{"compound": "beta-trisilicon tetranitride", "system": "B(Si) center, charge -1, Cs symmetry, local vibrational mode: the highest of 3, mostly of atoms other than the defect's B, in a phonon gap", "method": "HSE06 at r2SCAN's lattice", "remark": "its lab check passed, but had no case like this", "wave number within the harmonic approximation [cm⁻¹]": 818}
{"compound": "α-cristobalite SiO2(101) with a single-silanol density of 4.9 nm⁻²", "system": "band of the Si-O stretch of OH bonded to Mo and Si (mixed with the motion of the slab's own bonds; one mode per cell) at the reacting site after the step Mo(CO)6 → Mo(CO)5* + CO, 1.6 nm² cell", "method": "DFT-PBEsol", "remark": "such values missed their lab check in r2SCAN+rVV10; the product may have lower forms", "wave number (harmonic) [cm⁻¹]": 867}